| Crystal | Symmetry | Method | per-atom electron population of the occupied O(2p) states | Barycentre of the filled part of the O 2p band referenced to the valence band edge E$_v$ [eV] | per-atom electron population of the occupied N(2p) states | Barycentre of the filled part of the N 2p band referenced to the valence band edge E$_v$ [eV] | per-atom electron population of the occupied H(1s) states | Barycentre of the filled part of the H 1s band referenced to the valence band edge E$_v$ [eV] |
|---|---|---|---|---|---|---|---|---|
| C$_4$H$_{12}$AgCsN$_2$O$_8$S$_4$ | No. 15 | r²SCAN+rVV10 | 4.8 | -3.42 | 4.2 | -3.89 | 0.6 | -5.57 |